formula & symmetry & case & theory & result \\
\hline
triclinic KC₂O₃F₃ & P1, triclinic & - & DFT (r2SCAN) & formation energy -1.8 eV atom⁻¹ \\
tetragonal CsSn₂Br₅ & I4/mcm, tetragonal & - & HSE06+D3 & formation energy -1.2 eV atom⁻¹ \\
hexagonal BaPtP & P6₃/mmc, hexagonal & - & DFT (r2SCAN) & current spin polarisation (positive for majority spin) 0.0 %; minimum plasma energy ħω_p over all directions 1.24 eV; highest Drude plasma frequency along any direction 5.62 eV; bulk resistivity times mean free path, ρ0λ 15.5 10⁻¹⁶ Ω m²; ρ0λ along the optimal transport axis 10.9 10⁻¹⁶ Ω m²; product of bulk resistivity and mean free path along the least favourable axis 108.2 10⁻¹⁶ Ω m² \\
monoclinic Ba₂Tl₃Ga & Cm, monoclinic & - & DFT (r2SCAN) & cell volume per atom 32 A^3/atom \\
orthorhombic MgIn₂Te₃ & Cmcm, orthorhombic & - & r2SCAN+rVV10 & formation energy -0.5 eV atom⁻¹ \\
tetragonal CaCoAsF & P4/nmm, tetragonal & - & DFT (r2SCAN) & formation energy -2.0 eV atom⁻¹ \\
KMgBr3 & P63/m & temperature: 300 & PET-OMAD, anharmonic (SCPH) (on a structure that the potential relaxed and DFT didn't) & minimum static SCPH frequency in the supercell at room temperature with a machine-learning interatomic potential -9 cm^-1; lowest cell-doubling ω_static (SCPH, 300 K, MLIP) -9 cm^-1; static ω(Γ) of the lowest optical mode, if IR-active, at room temperature (SCPH, MLIP) 14 cm^-1; anharmonicity measure σ^A at room temperature (SCPH, MLIP) 0.44 \\
rhombohedral Cs₆TlPb₈ & R-3, rhombohedral & - & r2SCAN+rVV10 & ratio of the highest to the intermediate plasma energy ħω_p 12.5 \\